Simulation summary

When C replacing O in monoclinic HfO2 (space group P2_1/c) (3-fold Hf-coordinated O site, mean distance 2.08 Å, total magnetic moment 1 μB for q = +3 and 0 μB for q = +2) is calculated with r2SCAN + one-dimensional multiphonon theory with HSE06 coupling (remark: it has rearranged away from the named sites; one charge is never the lowest (negative U); the spin is unsure; other routes probably dominate; such values missed their lab check badly, and real capture can be far faster), the electron capture cross section by direct multiphonon emission at 300 K for the defect in charge state +3 is 6e-18 cm². We ran DD-r2SCAN + one-dimensional multiphonon theory with HSE06 coupling on P replacing N in β-Si3N4 (N site with 3 Si ligands, mean bond length 1.74 Å, net spin moment 1 μB when the charge is -1 and 0 μB when it is -2, metastable geometry at charge -1) (remark: one charge is never the lowest (negative U); depends on where the coupling is taken; such values missed their lab check badly, and real capture can be far faster) and found that its electron capture cross section by direct multiphonon emission at 300 K for the defect in charge state -1 is 1.8e-20 cm². We ran r2SCAN + one-dimensional multiphonon theory with HSE06 coupling on a defect pair of a missing C atom and Cl replacing C in 4H-SiC (on two quasi-cubic C lattice sites, total spin moment 0 μB in the +3 charge state and 1 μB in the +2 charge state, a metastable rather than ground state in the +3 charge state) (remark: the repulsion is overstated; such values missed their lab check badly, and real capture can be far faster) and found that its direct MPE hole capture cross section at 300 K (initial charge +2) is 1.1e-19 cm². When Sb replacing Ga in ZnGaInO4 (space group P2/m) (ordered cation arrangement, net magnetization 0 μB (q = +2), 1 μB (q = +1)) is calculated with r2SCAN + one-dimensional multiphonon theory with HSE06 coupling (remark: one charge is never the lowest (negative U); from an extrapolated curve; near or past the s-wave limit, so it only shows fast capture; such values missed their lab check badly, and real capture can be far faster), the electron capture cross section by direct multiphonon emission at 300 K for the defect in charge state +2 is 6.3e-14 cm². We ran HSE06 + one-dimensional multiphonon theory on interstitial Ir in diamond cubic Si (M_tot = 1 μ_B at q = 0, M_tot = 0 μ_B at q = -1) (remark: from an extrapolated curve; other routes probably dominate; such values missed their lab check badly, and real capture can be far faster) and found that its direct MPE hole capture cross section at 300 K (initial charge -1) is 3.3e-18 cm², its direct MPE hole capture cross section at 150 K (initial charge -1) is 2.1e-21 cm², its direct MPE hole capture cross section at 450 K (initial charge -1) is 8.3e-17 cm², its direct multiphonon hole capture coefficient at 300 K for the defect in charge state -1 is 5.2e-11 cm³/s and its Ea of the hole-capture cross-section σp(T) around 300 K (initial charge state q = -1) is 0.24 eV. We ran HISS + one-dimensional multiphonon theory with HSE06 coupling on a defect pair of a missing N atom and a missing Ga atom in alpha-GaN (M_tot = 2 μ_B at q = +2, M_tot = 1 μ_B at q = +1) (remark: from an extrapolated curve; such values missed their lab check badly, and real capture can be far faster) and found that its direct MPE hole capture cross section at 300 K (initial charge +1) is 1.3e-18 cm².